At the ωB97M-V//r2SCAN+rVV10 level, the reaction Hf* + TiCl4(g) → [1 Ti in Hf's place]* + HfCl4(g) at a top Hf atom (originally bonded to 5 O) on adsorbate-free amorphous HfO$_2$ (surface unit cell of 1.19 nm²) (remark: not checked against measurements; one patch of a glass that a learned potential made) shows a reaction energy of the conversion of 0.41 eV.